Computed values

According to optB88-vdW//r2SCAN+rVV10, the reaction HexSH → C6H13S* + H* (by C-H scission; HexSH = hexanethiol) on bare tungsten(110) (1.13 nm² cell) (remark: not checked against measurements) has a reaction energy before product desorption, relative to the separated reactants, with the surface annealed of -2.31 eV.
According to LAK ΔSCF on r2SCAN geometries, a Ga atom (neighbours O at 1.79, 1.84, 1.85 and 1.90 Å; nearest metal Zn at 2.79 Å) in a-InGaZnO (In:Ga:Zn = 5:1:6) (defect-free, quenched sample 2) (remark: not checked against measurements; a learned potential made the glass) has a ΔBE(Ga 2p) relative to the Ga mean in the defect-free film of -0.17 eV.
According to optB88-vdW//rev-vdW-DF2, an adlayer of atomic O on Si-terminated TiSi(210) (axes b < c < a) (0.97 nm² cell) (remark: not checked against measurements; the surface itself rearranges; at best metastable in rev-vdW-DF2; lies above a mixture of thinner and denser layers in rev-vdW-DF2; may be far too high, as forms that rebuild the surface were set aside) has a ΔE_f per adsorbate at 17.4 nm^-2 vs. O2(g), mean of -3.82 eV.
According to r2SCAN+rVV10//rev-vdW-DF2, CH3NH adsorbed on Si-terminated TiSi2(111) (Strukturbericht C54) (remark: the same calculation in rev-vdW-DF2 missed its lab check) has a formation energy (gas-phase references: CH4, NH3, H2) of 0.14 eV.
At the HSE06 on r2SCAN+rVV10 geometries level, wurtzite-structure GaN with 18.8% cation-site occupancy by silicon and 6.25% charge-compensating metal-site vacancies (stress-free, one quasi-random Ga36Si9N48 cell, uniform polarization reversal through the layered hexagonal structure) (remark: not checked against measurements) shows a ferroelectric switching energy barrier of 425.7 meV per formula unit.
At the scalar-relativistic Hartree-Fock level, an isolated system of one neutral fluorine atom and one neutral mercury atom (lowest electronic state found, relative to the separate atoms) (remark: not checked against measurements) shows a V(r = 0.6 Å) of 611.2 eV, a V(r = 0.7 Å) of 355.8 eV, a V(r = 0.8 Å) of 215.5 eV, a V(r = 0.9 Å) of 133.5 eV, a V(r = 1 Å) of 83.61 eV and a V(r = 1.1 Å) of 52.54 eV.
At the DFT (PBEsol) level, antipolar orthorhombic (Pbca) HfO2 with Si on 6.25% of the cation sites (clamped to the polar phase's (001) plane at -1% biaxial strain, in its own lowest orientation, one quasi-random Hf30Si2O64 cell) (remark: not checked against measurements) shows a shortest pseudocubic lattice parameter of 4.938 Å, a length of the middle pseudocubic axis of 5.043 Å and a longest pseudocubic lattice constant of 5.212 Å.
According to r2SCAN-D4//ωB97X-D3(BJ), the gas-phase dissociative electron attachment e⁻ + GaH2(OtBu) → GaH(OtBu) + H⁻ (remark: not checked against measurements) has a reaction threshold energy from thermochemistry at 0 K of 2.52 eV.
According to HSE06 hybrid DFT, interstitial O in amorphous In-Ga-Zn oxide (In:Ga:Zn = 5:1:3) (at a site where it rests at charge 0 as a peroxide ion, with O bonded to Zn at 2.02 Å, Zn at 2.10 Å, In at 2.23 Å, and O bonded to Zn at 2.00 Å, In at 2.31 Å) (remark: a learned potential made the glass; not checked against measurements, and a related check on crystals missed; one site in one model) has a charge-state transition level (0/−2) referenced to the VBM of 1.25 eV.
According to r2SCAN + T-matrix and Boltzmann transport, a substitutional tantalum dopant (TaSi) in silicon-I (charge +1, Ta relaxed off the site, no free-carrier scattering) (remark: this method missed its lab check on dopants that give free carriers; rough, as it's largely extrapolated to long waves) has a lattice part of the thermal conductivity at 300 K with 1 × 10²¹ defects per cm³ of 13.6 W/mK.
According to r2SCAN+rVV10, the reaction O-HfCl3* + iPrOH → O-HfCl2(OiPr)* + HCl (co-reactant's ligand exchange; following O-H* + HfCl4 → O-HfCl3* + HCl; the grafted Hf is bonded to one O and one OH of the surface) on SiO2(101) surface (α-cristobalite) bearing 4.9 OH/nm² as single silanols (1.63 nm² cell) (remark: this method missed its lab check on barriers) has an E_a (relative to the adsorbed state) of 0.96 eV, a saddle-point energy relative to the separated reactants of -0.28 eV, a reverse barrier from the adsorbed products of 0.07 eV and an overall energy barrier including desorption (largest rise from any state to a later one) of 1.25 eV.
According to HSE06 hybrid DFT, dangling bond on a silicon atom with two Si and one O nearest neighbors, in the vicinity of the SiO2/Si(001) interface (1.2 Å into the Si from interface 1, total charge 0, reaction: Si• + H2O → Si-OH + H) (remark: one path at one site in one model; the released atom ends up bonded, not free; an end point may not be fully relaxed; more than one step, with one saddle converged; not checked against measurements) has a ΔE_TS vs. DB⁰ + H2O(g) of 0.47 eV.
At the PBE0-D3(BJ)//ωB97X-D3(BJ) level, gaseous CF3SO3H (name: trifluoromethanesulfonic acid) (remark: not checked against measurements) shows an adiabatic electron affinity EA_ad (anion fragments into a weakly bound complex) of 1.80 eV and a vertical detachment energy of the anion (weakly bound fragments) of 5.26 eV.
According to PBE0-D3(BJ)//ωB97X-D3(BJ), the gas-phase dissociative ionization e⁻ + i-C3F7CN → (CF3)2CCN + F⁺ + 2 e⁻ (parent molecule: heptafluoroisobutyronitrile) has a reaction threshold energy from thermochemistry at 0 K of 21.35 eV.
According to r2SCAN-D4//ωB97X-D3(BJ), the gas-phase ion-pair formation e⁻ + AuMe(PH3) → AuMe⁻ + PH3⁺ + e⁻ (remark: not checked against measurements) has a reaction threshold energy from thermochemistry at 0 K of 10.53 eV.
At the DFT (PBEsol) level, randomly distributed Ta vacancies in ditantalum nitride (Ta2N) (space group P-3m1, No. 164) (3.0 per 100 lattice sites, or 5% of the Ta sites) shows a ρ of 15.2 g/cm3 and a volumetric strain with respect to the ideal crystal with an equal number of sites (error bar of at least 0.5 percentage points) of -1.0 %.